crystal	functional	remark	result
gas-phase reaction AlH2(EtCp) → AlH2 + EtCp	a collision-limit estimate on r2SCAN-D4//PBE0-D3(BJ) with Lindemann falloff	not checked against measurements	log10 of the upper limit to the rate constant in s⁻¹ at 300 °C in 100 Pa of N$_2$ -10.1
the gas-phase ion-pair formation e⁻ + MoBr → Mo⁺ + Br⁻ + e⁻	PBE0-D3(BJ)//ωB97X-D3(BJ)	not checked against measurements	0 K thermochemical limit for the reaction 7.13 eV